Computed values

HSE06 gives Ti2HgO5 (Cmcm, orthorhombic) a calculated bandgap energy of 4.03 eV.

derived from displacements and Berry phases for the dielectric response (r²SCAN) gives RuLaCa2O6 (Pc, monoclinic) a lowest polar transverse optical phonon frequency ω_TO of 95 cm-1.

Meep, on r²SCAN predicts that BiIn4Te3 (I4/mmm) has a wire-grid polarizer extinction ratio at 193 nm of 13.3 dB and a 193 nm transmittance as a wire-grid polarizer of 26 %.

r2SCAN predicts that the (114) face of GaFe7 (I4/mmm, tetragonal) has a vacuum work function of 4.76 eV.

r2SCAN gives the (001) face of Cd2Ge2As3P (C2, monoclinic) a surface formation energy of 0.68 J/m2.

r²SCAN+rVV10 gives Mo3Nb (Fm-3m, cubic) a degree of current spin polarization (negative when minority-spin dominated) of 0.00 %, a square root of the Fermi-surface average of v_F² of 7.99 10⁵ m/s, a min. plasma freq. over all directions of 7.61 eV, a bulk resistivity times mean free path, ρ_0λ of 7.3 10⁻¹⁶ Ω m², a minimum ρλ over the transport axes of 7.3 10⁻¹⁶ Ω m² and a ρλ figure of merit along the least favorable axis of 7.3 10⁻¹⁶ Ω m².

r2SCAN predicts that K2Au7Cd12 (P-6) has a total magnetic moment per atom of 0.00 μB/atom.

r2SCAN predicts that Sc3Se3S (I4_132, cubic) has an atomic volume of 22.0 Å³ per atom.

phonons at Γ and the response to a field (r²SCAN+rVV10) gives SnAu2BaS4 (I222, orthorhombic) an ε_static as supplied to AMSET of 11.6 and an effective phonon energy for polar optical scattering of 14 meV.

r2SCAN gives MnCN2 (R-3m, rhombohedral) a bulk modulus K of 103 GPa.

r2SCAN gives Bi2Mg2La (P-3m1, trigonal) a calculated bandgap energy of 0.00 eV.

r2SCAN predicts that Rh2O3(II)-type Al2O3 has a calculated density of 4.07 g/cm^3, an energy above the convex hull of competing phases of 101 meV per atom and an atomization energy per atom of 6.35 eV per atom. When Al2O3 (phase not stated) is measured, the cohesive energy is 6.3761 eV per atom (298.15 K, enthalpy of atomisation at 298 K). When Al2O3 (sapphire, R-3c) is measured, the density is 3.98 g/cm³ (293 K).

r²SCAN+rVV10 predicts that Ni4Sc3Si4 (Immm, orthorhombic) has a calculated density of 5.20 g/cm^3, an energy above the convex hull of competing phases of -3 meV per atom, an atomization energy per atom of 5.56 eV per atom and a total density of states (TDOS) at E_F of 0.42 per eV per atom.

r2SCAN gives Mn7ZnN2 (P4/mmm) a largest local moment of 3.88 μ_B, a saturation magnetisation μ_0M_s of 1.11 T, an absolute value of the spin polarization at E_F of 37 % and a FM stabilisation energy against the most favourable competing order of -118 meV per magnetic atom.

Boltzmann equation in PET-MAD, on a structure that the potential relaxed and DFT didn't gives IrAsS (Pca2_1, orthorhombic) (temperature: 300) a relative weight of the Wigner coherence term in κ_lat at room temperature (BTE with an ML interatomic potential) of 0.16 %, a four-phonon scattering rate normalized to the total rate for heat-carrying phonons at room temperature (BTE with MLP force constants) of 3.0 %, a phonon mean free path at which the normalized cumulative κ_L reaches 0.5 (BTE with an MLFF, T = 300 K) of 199.0 nm, an aa component of the lattice thermal conductivity tensor at room temperature (phonon Boltzmann equation, ML interatomic potential) of 35.22 W/(m K), a MLIP-based phonon thermal conductivity in the b direction at room temperature from Boltzmann transport theory of 32.87 W/(m K) and a κ_ph ∥ c (300 K, BTE, ML potential) of 35.71 W/(m K).

r2SCAN gives the (100) face of BiTlF4 (P2_1/m, monoclinic) a surface formation energy of 0.25 J/m2.

r²SCAN+D4 gives P2Te3 (R-3m, rhombohedral) a bulk modulus K of 35 GPa.

r2SCAN gives Cu2GeTe3 (Imm2) a spectral bandwidth of optical hyperbolicity of 0.00 eV, a chroma of 4, a CIE 1976 lightness (L*) of 64.4, a redness (a*) of -3, a color coordinate b* of -3 and a solar absorptance of a flat surface of 64 %.

r2SCAN gives the (331) surface of TaV3 (Fm-3m) a surface formation energy of 2.58 J/m2.

Eliashberg theory (on r²SCAN's linear response, with PBEsol's spin-orbit correction) predicts that Ta2La3N6 (I4/mmm, tetragonal) has a λ⟨ω²⟩ (r2SCAN, with any SOC correction) of 563 meV² and an ω_log of 24.9 meV.

r²SCAN+rVV10 predicts that Hg3WO6 (P-1) has a calculated bandgap energy of 0.95 eV.

r²SCAN with independent particles and HSE06's gap, at 589 nm predicts that MgSr2Ge2O7 melilite has a Δn at 589 nm (for hν < direct E_g) of 0.041 and a refractive index at 589 nm (for photon energies below the direct gap) of 1.70.

r²SCAN+rVV10 predicts that La2B4O9 (P-1, triclinic) has a calculated density of 5.04 g/cm^3, an energy above the convex hull of competing phases of 5 meV per atom and an atomization energy per atom of 7.07 eV per atom.

r2SCAN predicts that the (011) face of InGe3C3N (Pm, monoclinic) (remark: may be polar) has a surface formation energy of 1.90 J/m2.